First-principles data

At the r²SCAN level, K3Cd2Cl2F5 (space group I4/mmm, no. 139) shows a r2SCAN band gap without spin-orbit coupling of 4.25 eV.

According to r²SCAN, C13H12Cl2N2OZn (space group P-1, no. 2) has a r2SCAN band gap without spin-orbit coupling of 2.26 eV.